Simulation summary

Task: estimate the DFT-HSE06 result for rhombohedral CuNiAl12 in R-3, No. 148 (remark: doubtful: it includes the strain energy of another functional's geometry).
Answer: formation energy -0.08 eV/atom

Task: estimate the DFT-r2SCAN result for orthorhombic PbSn2HgTe4 in Imma, No. 74 (Imma site ordering, fraction of unlike pairs = 62%).
Answer: formation energy -0.26 eV/atom

Q: What does PET-MAD-S 1.6 (machine-learned potential) give for tetragonal SrMgSb in I4/mmm, No. 139?
A: The formation energy is -0.86 eV/atom.

Q: What does MS1 give for Ni6AlSe2 in I4mm (remark: doubtful: it includes the strain energy of another functional's geometry)?
A: The formation energy is -0.32 eV/atom.

Q: What does MS2 give for trigonal CuPdAu7 in P-31m, No. 162 (remark: doubtful: it includes the strain energy of another functional's geometry)?
A: The formation energy is -0.02 eV/atom.

Task: estimate the rMS-RPBEl result for hexagonal NdRh6Ge4 in P-6m2, No. 187 (remark: doubtful: it includes the strain energy of another functional's geometry).
Answer: formation energy -0.81 eV/atom

Q: What does BEEF-vdW give for Mn4FeRu3Ni4Sn4 in P-43m (remark: doubtful: it includes the strain energy of another functional's geometry)?
A: The formation energy is -0.10 eV/atom.

Q: What does DFT-PBEsol give for monoclinic SbGaO3 in Cm, No. 8?
A: The formation energy is -1.62 eV/atom.

Task: estimate the rev-vdW-DF2 result for monoclinic HfSbO4 in C2/m, No. 12.
Answer: formation energy -2.29 eV/atom

Q: What does RPA@r²SCAN give for CaHgAs in P63/mmc (remark: doubtful: it includes the strain energy of another functional's geometry)?
A: The formation energy is -0.52 eV/atom.

Q: What does MACE-MPA-0 (machine-learned potential) give for trigonal SrY2S3 in P-3m1, No. 164 (P3m1 site ordering, fraction of unlike pairs = 33%)?
A: The formation energy is -2.04 eV/atom.

Q: What does DFT-PBEsol give for TaFeAgO6 in P312?
A: The formation energy is -1.51 eV/atom.

Q: What does PET-OMat-S (machine-learned potential) give for tetragonal Co2Pt3Ni2 in I4mm, No. 107?
A: The formation energy is -0.05 eV/atom.

Q: What does r²SCAN+SOC give for Nb3AlN in Cmcm?
A: The formation energy is -0.76 eV/atom.

Task: estimate the r²SCAN+rVV10 result for monoclinic C18H10Cl2P2O4 in P21/c, No. 14 (remark: doubtful: it includes the strain energy of another functional's geometry).
Answer: formation energy -0.17 eV/atom

Task: estimate the RPA@r²SCAN result for tetragonal Sc2InAlN4 in P4mm, No. 99.
Answer: formation energy -1.26 eV/atom

Q: What does RPA@r²SCAN give for MgAs2O6 in P-31m?
A: The formation energy is -1.90 eV/atom.

Q: What does DFT-HSE06 give for trigonal Mo3Pt2NiSi3 in P3m1, No. 156?
A: The formation energy is 0.07 eV/atom.

Task: estimate the DFT (LDA) result for tetragonal Tl2NaLaF6 in I4/m, No. 87 (remark: doubtful: it includes the strain energy of another functional's geometry).
Answer: formation energy -2.92 eV/atom

Q: What does DFT-PBEsol give for cubic Ru3Si in Fm-3m, No. 225?
A: The formation energy is 0.03 eV/atom.

Q: What does DFT-r2SCAN give for monoclinic Sc2PdSi2 in C2/m, No. 12?
A: The formation energy is -0.97 eV/atom.

Task: estimate the DFT-PBEsol result for tetragonal Mn3Co4 in I4/mmm, No. 139.
Answer: formation energy 0.06 eV/atom

Q: What does r²SCAN+SOC give for Li2C2N2SeS in P1 (P1 order with 67% unlike pairs) (remark: doubtful: it includes the strain energy of another functional's geometry)?
A: The formation energy is -0.39 eV/atom.

Task: estimate the vdW-DF3-opt2 result for In2NP in P3m1 (P3m1 order with 38% unlike pairs) (remark: doubtful: it includes the strain energy of another functional's geometry).
Answer: formation energy 0.05 eV/atom

Task: estimate the MACE-MPA-0 (machine-learned potential) result for trigonal Ba3MgTa2Se9 in P-3m1, No. 164.
Answer: formation energy -1.25 eV/atom

Q: What does DFT-PBEsol give for LuCrB4 in Cmmm?
A: The formation energy is -0.73 eV/atom.

Q: What does DFT-PBEsol give for CsRb2CdF5 in Immm?
A: The formation energy is -2.55 eV/atom.

Q: What does SCAN+rVV10 give for rhombohedral PbGe3S2Te2 in R-3m, No. 166 (remark: doubtful: it includes the strain energy of another functional's geometry)?
A: The formation energy is -0.21 eV/atom.

Q: What does DFT-r2SCAN give for trigonal LaGeTeO6 in P312, No. 149?
A: The formation energy is -2.08 eV/atom.

Task: estimate the WC result for tetragonal Sc2ZrIn in P4/mmm, No. 123.
Answer: formation energy -0.28 eV/atom

Q: What does WC give for rhombohedral LiAg2InCl6 in R3, No. 146?
A: The formation energy is -1.16 eV/atom.

Task: estimate the DFT-PBEsol result for rhombohedral PtIn2SnO6 in R3, No. 146.
Answer: formation energy -1.17 eV/atom